Crystal, Space group, Case, Theory, Remark, Result
bixbyite In2O3, Ia-3, "interstitial Zn, charge +2, no free-carrier scattering", HSE06 (partly with r2SCAN force constants) + T-matrix and Boltzmann transport, the same calculation in r2SCAN missed its lab check on dopants that give free carriers; the defect's scattering is probably a little low, defect concentration for a 10% reduction in lattice thermal conductivity at room temperature 1.7e+19 cm⁻³; defect concentration for a 50% reduction in lattice thermal conductivity at room temperature 3.5e+20 cm⁻³
ZnInGaO4, R3m, "Ti on Zn's site, ordered model, charge +2, no free-carrier scattering, averaged over directions", PBEsol (partly with r2SCAN force constants) + T-matrix and Boltzmann transport, "the same calculation in r2SCAN missed its lab check on dopants that give free carriers; the defect's scattering is probably a little low; the real, disordered material conducts heat much less well", defect concentration for a 10% reduction in lattice thermal conductivity at room temperature 7.2e+19 cm⁻³